the gas-phase silylation RuCl2(CO)3 + Si2H6 → Ru(SiH3)Cl(CO)3 + SiH3Cl by r2SCAN-D4//ωB97X-D3(BJ) (remark: not checked against measurements) → activation enthalpy at 298 K (from separated reactants, singlet path) -5.7 kJ/mol
gas-phase reaction Si(NHMe)(NMe2)3 → SiH(NMe2)3 + HN=CH2 by ωB97M-V//PBE0-D3(BJ) (remark: not checked against measurements) → activation enthalpy at 298 K (one step) 330.7 kJ/mol, Gibbs energy of activation at 298 K and 1 bar (one step) 338 kJ/mol, Gibbs energy of activation at 500 K and 1 bar (one step) 342 kJ/mol, Gibbs energy of activation at 700 K and 1 bar (one step) 346 kJ/mol
oxidative addition reaction [Rh(acac)] + H₂O → [RhH(acac)(OH)] in the gas phase, acac: acetylacetonate by PW6B95-D3(BJ)//ωB97X-D3(BJ) (remark: the same calculation in ωB97M-V missed its lab check on activation energies; a ground state's spin is unsure) → activation enthalpy at 298 K (from separated reactants, triplet path) 68.1 kJ/mol
gas-phase reaction WOCl4 + H2 → W(O)HCl3 + HCl by PBE0-D3(BJ) (remark: not checked against measurements) → activation enthalpy at 298 K (one step, from separated reactants) 143.3 kJ/mol, activation entropy at 298 K and 1 bar (one step, from separated reactants) -107 J/(mol K)